amorphous InGaZnO4 with a low mass density of 5.24 g cm⁻³, metal with a share of the trapped electrons at interstitial H (charge -1; with two electrons trapped on metals)
functional: LAK on r2SCAN geometries
remark: such values missed their lab check; a learned potential made the glass; some sites may ionize in a larger cell; most sites include a lasting rearrangement of the glass; most sites are probably less stable than at charge +1
absolute ⁶⁷Zn C_Q (mean of 4 sites where that metal is Zn): 23.9 MHz
minimum magnitude of the ⁶⁷Zn quadrupolar coupling constant C_Q over 4 sites where that atom is Zn: 10.7 MHz
greatest magnitude of C_Q = e²qQ/h for ⁶⁷Zn among 4 sites where the species is Zn: 42.4 MHz
1σ dispersion in the magnitude of C_Q (e²qQ/h) for ⁶⁷Zn over 4 zinc sites: 13.3 MHz